[SevenNet-0 (machine-learned potential)] Al3PAsSb (Imm2): bulk modulus B = 67 GPa
[MACE-MPA-0 (machine-learned potential)] Fe7Mn (P-6m2): bulk modulus B = 218 GPa
[MACE-MPA-0 (machine-learned potential)] Ir4GeSi3 (Pm): G_H = 90.95 GPa, VRH Young's modulus = 235.4 GPa
[DFT (PBEsol)] cubic Cs3AlF6 (Fm-3m), -1% uniaxial strain parallel to [110]: theoretical minimum direct band gap = 6.492 eV
[r²SCAN+rVV10] BaHfTi2O7 (Imma), at 16 GPa: theoretical energy gap = 3.10 eV
[DFT (PBEsol)] Hg3Te2S (I4/mmm), at a pressure of 3 GPa: electronic density of states near the Fermi level (within about 0.2 eV) = 0.466 states/eV per atom
[PET-MAD-S 1.6 (machine-learned potential)] InGa2AlP4 (Cm), -1% biaxial strain in the (010) plane: mean atomic volume = 21.3 Å^3/atom
[DFT (PBEsol)] ReNi2Si (Fm-3m): mean atomic volume = 11.8 Å^3/atom
[PBE+D3(BJ)] V2SSe2 (P-3m1), at a pressure of 2 GPa (remark: doubtful): electronic density of states near the Fermi level (within about 0.2 eV) = 0.674 states/eV per atom, spin polarisation near the Fermi level = 21.06 %
[DFT (PBEsol)] GaSbAs2 (R3m), lattice parameters set to GaAlAs2 values: average nearest-neighbor distance = 2.671 Å, average distance from the Sb site to its 4 nearest neighbors = 2.833 Å
[RPBE] Zr2WTiSi4 (Pm), -0.8% uniaxial strain along [100]: electronic density of states near the Fermi level (within about 0.2 eV) = 0.542 states/eV per atom
[MACE-MPA-0 (machine-learned potential)] Cd6Se5Te (Cm): min. optical phonon freq. at Γ (imag. as negative) = 28.61 cm^-1
[r2SCAN meta-GGA] Cu2InAlO4 (C2/m), +0.5% biaxial strain in the (001) plane (remark: doubtful): direction-averaged hole mass m_h (harmonic mean) = 2.890 m_e
[revTPSS] IrRhCo2 (P3m1): Fermi-surface average of v_F = 3.533 10⁵ m/s, spin polarisation near the Fermi level = 1.00 %, largest atomic spin magnetic moment = 1.761 Bohr magnetons
[GLLB-SC] HfO2, atomically thin sheet: theoretical minimum direct band gap = 8.230 eV
[DFT (PBE)] MoReC2Te2 (P2/m), on the lattice of MoReC2Se2: electronic density of states near the Fermi level (within about 0.2 eV) = 0.366 states/eV per atom
[PBE+U] KNiAlF6 (Imma): magnetic moment = 0.00 μB/atom
[HSE06 hybrid DFT] LaCuOSe (P4/nmm), +2% uniaxial strain along [100]: theoretical energy gap = 2.60 eV; vs experiment: unstrained LaCuOSe (P4/nmm): band gap = 2.8 eV (direct)
[DFT-LDA] TaNbO5 (P2/m) (remark: doubtful: it includes the strain energy of another functional's geometry): formation enthalpy = -3.11 eV per atom
[DFT (PBE)] ordered Si0.5Ge2.5P4 (Pm): formation enthalpy = 0.19 eV per atom
[DFT (PBEsol)] CdCoO2 (Pmmm), at a pressure of 4.5 GPa: electronic density of states near the Fermi level (within about 0.4 eV) = 0.895 states/eV per atom, largest atomic spin magnetic moment = 2.411 Bohr magnetons
[DFT (PBE)] GaP, atomically thin sheet: E_vac − E_VBM = 5.33 eV
[GFN1-xTB (tight binding)] ordered Ge0.875Si0.125 (P3m1): mean atomic volume = 24.0 Å^3/atom
[LAK] CsBa2PCl2 (P-6m2): mean atomic volume = 37.8 Å^3/atom
[MS2] D022 NbAl3 (I4/mmm): electronic density of states near the Fermi level (within about 0.2 eV) = 0.120 states/eV per atom
[PET-OMAD-S (machine-learned potential)] η2-AlCu, +1% equibiaxial strain in (001): E(ε) − E(0) = 1.738 meV per atom, mean in-plane stress (negative in compression) = 2.020 GPa
[DFT (PBE)] trippkeite (CuAs2O4): largest atomic spin magnetic moment = 0.636 Bohr magnetons
[revPBE] alpha-Al: single-crystal elastic constant C44 = 34.36 GPa; vs experiment: C44 = 28.5 GPa (cubic, single crystal, 298 K)
[PET-OMat-S (machine-learned potential)] CoMgCr4O8 (F-43m) (remark: not the ground state): mean atomic volume = 10.9 Å^3/atom
[HSE06@PBE] Rb2PbO3 (Cmc21), -3% equibiaxial strain in (001): theoretical minimum direct band gap = 2.767 eV
[PET-OMAD-S (machine-learned potential)] BaSrTi2O6 (P4/mmm), -0.75% uniaxial strain along [001]: E(ε) − E(0) = 0.576 meV per atom, σ (uniaxial, tension positive) = -2.040 GPa
[DFT-LDA] TaWSSe3 (P3m1) (remark: doubtful: it includes the strain energy of another functional's geometry): formation enthalpy = -0.78 eV per atom